DFT results

Calculations on CoO (P4_2/mmc, #131) with RPBE+U yield a magnetic moment of 1.5 μB/atom.
Calculations on MnNi3B2C2 (P-6m2) with PBE yield a magnetic moment of 0.1 μB/atom.
Calculations on MnCl2 (C2/m) (+4.5% shear strain between [010] and [100]) with rev-vdW-DF2 yield a magnetic moment of 0.0 μB/atom.
Calculations on VNbO4 (Cmmm) (+1% biaxial strain in the (010) plane) with vdW-DF-cx yield a magnetic moment of 0.3 μB/atom.
With PBE, we obtain for WMn3Co4P4 (Pm, #6) (+0.75% equibiaxial strain in (100)) a magnetic moment of 0.8 μB/atom.
With PBE+U, we obtain for MgGdP2 (I4_1/amd, #141) a magnetic moment of 0.0 μB/atom.
Calculations on EuSi2 (P4132) with rSCAN yield a magnetic moment of 2.3 μB/atom.
With PBE, we obtain for CrPI (P-6m2, #187) a magnetic moment of 0.8 μB/atom.
Calculations on RuCoSnAl (P4mm, #99) (-2% equibiaxial strain in (001)) with PBEsol yield a magnetic moment of 0.1 μB/atom.
With rev-vdW-DF2, we obtain for V2SeTe3 (P3m1, #156) a magnetic moment of 0.3 μB/atom.
Calculations on Fe5SnN6 (C2/m, #12) with r2SCAN yield a magnetic moment of 1.3 μB/atom.
With rVV10, we obtain for ReW3Se4Te4 (P3m1, #156) a magnetic moment of 0.1 μB/atom.
With PBEsol, we obtain for MnTe (Fm-3m, #225) (remark: not the ground state) a magnetic moment of 2.1 μB/atom.
Calculations on a sheet of NiBr2 (+2% uniaxial strain in its plane, at right angles to a shortest lattice vector) with HSE06 yield a magnetic moment of 0.7 μB/atom.
Calculations on Mn2SeSO8 (Amm2, #38) with PBE+U yield a magnetic moment of 0.8 μB/atom.
With PBEsol, we obtain for CoCuRh4O8 (F-43m, #216) a magnetic moment of 0.2 μB/atom.
With LDA, we obtain for MnFe4Co3 (Pm, #6) (-0.5% strain applied along the [001] axis) a magnetic moment of 2.1 μB/atom.
Calculations on Mn2STe (Pm, #6) with PBE yield a magnetic moment of 0.0 μB/atom.
With r2SCAN, we obtain for Mg8FeCoO10 (Cm, #8) a magnetic moment of 0.4 μB/atom.
Calculations on Y3Ni13B2 (P6/mmm, #191) with r2SCAN yield a magnetic moment of 0.1 μB/atom. Experiment gives Y3Ni13B2 (phase not stated) a saturation moment per atom of 0.0139 μB (5 K, in 5 T, weak ferromagnetism).
Calculations on Co7Ge2Si2 (P3m1, #156) (under biaxial strain of +2% in the (10-10) plane, other dimensions fixed) with LDA yield a magnetic moment of 0.1 μB/atom.
Calculations on LiNiP2O7 (C2) (-0.8% biaxial strain in the (100) plane) with HSEsol yield a magnetic moment of 0.1 μB/atom.
Calculations on TiVO4 (I-4m2, #119) (-1% strain applied along the [001] axis) with PBE yield a magnetic moment of 0.2 μB/atom.
With LDA, we obtain for V2TaNbO8 (Pm, #6) (ferromagnetic (010) sheets with alternating magnetization) a magnetic moment of 0.0 μB/atom.
With PBEsol, we obtain for double perovskite Sr2CrWO6 a magnetic moment of 0.2 μB/atom.
With PBEsol, we obtain for ScHf2V (Pmm2) a magnetic moment of 0.2 μB/atom.
Calculations on FeCoB2 (P21/m) with PBE yield a magnetic moment of 0.3 μB/atom.
Calculations on PrBiTe2Cl2 (P4mm) (+1% uniaxial strain along [110], other dimensions held) with PBE+D3 yield a magnetic moment of 0.3 μB/atom.
With PBE+U, we obtain for NaYVO4 (Pbcm, #57) a magnetic moment of 0.0 μB/atom.
With PBEsol, we obtain for MnFePtPd (Cmmm, #65) (lattice fixed to that of MnFePtNi) a magnetic moment of 1.5 μB/atom.
Calculations on CoCu3Al3 (R3m, #160) with LDA yield a magnetic moment of 0.1 μB/atom.
Calculations on Bh CoPt with LAK yield a magnetic moment of 1.2 μB/atom. As measured, CoPt (CuAu type, P4/mmm) has a saturation moment per atom of 1 μB (0 K, ordered state).